DFT results

With PBEsol, we obtain for MgZnO2 (space group I-42d) (+1% biaxial strain in the (100) plane, other dimensions held) a mean nearest-neighbor separation of 1.985 angstrom, a minimum distance from Zn to its nearest neighbors of 1.993 angstrom and a longest Zn bond length in the first coordination shell of 1.994 angstrom. Calculations on trigonal ZrNbN2 (space group P3m1, trigonal) (shear strain of +6.75% between the [11-20] and [1-100] directions) with PBE yield a mean nearest-neighbor separation of 2.199 angstrom, a minimum distance from Nb to its nearest neighbors of 2.171 angstrom and a longest Nb bond length in the first coordination shell of 2.291 angstrom. With PBEsol, we obtain for cubic SnSiO4 (space group F-43m, cubic) (using the GeSiO4 cell parameters) a mean nearest-neighbor separation of 1.576 angstrom and an average Sn-site bond length (4 nearest neighbors) of 1.798 angstrom. Calculations on CaB6 (space group Pm-3m) (on the lattice of YB6) with PBE yield a mean nearest-neighbor separation of 1.843 angstrom and an average Ca-site bond length (24 nearest neighbors) of 3.013 angstrom. With PBEsol, we obtain for a sheet of Re2S3Se a mean nearest-neighbor separation of 2.402 angstrom, a height difference Δz between the highest and lowest atoms of 3.410 angstrom, a cell length a of 3.029 angstrom, a lattice parameter b of 5.706 angstrom and an average Re-site bond length (6 nearest neighbors) of 2.433 angstrom. With PBEsol, we obtain for trigonal In2Al4PAs5 (space group P3m1, trigonal) (shear strain of +5.4% between the [1-100] and [11-20] directions) a mean nearest-neighbor separation of 2.637 angstrom, a minimum distance from Al to its nearest neighbors of 2.546 angstrom and a longest Al bond length in the first coordination shell of 3.240 angstrom. With PBE+D3(BJ), we obtain for trigonal Sn2S2SeTe (space group P3m1, trigonal) (shear strain of +3.38% between the [11-20] and [1-100] directions) a mean nearest-neighbor separation of 2.677 angstrom, a minimum distance from Te to its nearest neighbors of 2.918 angstrom and a longest Te bond length in the first coordination shell of 2.928 angstrom. With PBEsol, we obtain for Mn2Cu3Ni3 (space group P4mm) (on the lattice of Mn2Pt3Ni3) a mean nearest-neighbor separation of 2.565 angstrom and an average Cu-site bond length (12 nearest neighbors) of 2.649 angstrom. Calculations on Ti3Al (space group P63/mmc) (+3.6% shear strain between [0001] and [1-100]) with r2SCAN yield a mean nearest-neighbor separation of 2.802 angstrom, a minimum distance from Ti to its nearest neighbors of 2.801 angstrom and a longest Ti bond length in the first coordination shell of 2.947 angstrom. With PBE, we obtain for orthorhombic Ta2O5 (space group Pmmn, orthorhombic) (-2.25% biaxial (100) strain at constant perpendicular cell length) a mean nearest-neighbor separation of 1.923 angstrom, a minimum distance from Ta to its nearest neighbors of 1.888 angstrom and a longest Ta bond length in the first coordination shell of 2.183 angstrom. Calculations on HfPtS4 (space group P2/m) (+3% uniaxial strain along [100], other dimensions held) with PBE+D3(BJ) yield a mean nearest-neighbor separation of 2.444 angstrom, a minimum distance from Pt to its nearest neighbors of 2.418 angstrom and a longest Pt bond length in the first coordination shell of 2.439 angstrom. With r2SCAN, we obtain for trigonal CaAl2Si2 (space group P-3m1, trigonal) (using the SrAl2Si2 cell parameters) a mean nearest-neighbor separation of 2.658 angstrom and an average Ca-site bond length (6 nearest neighbors) of 3.154 angstrom.